We ran HSE06 (relaxed in HSE06) on amorphous indium lanthanum oxide (In:La = 5:1 in atomic ratio) with interstitial hydrogen (8 sampled electron trap sites, EF at the CBM) (remark: a learned potential made the glass; not checked against measurements) and found that its share of sites whose stable charge is +1 is 100 %.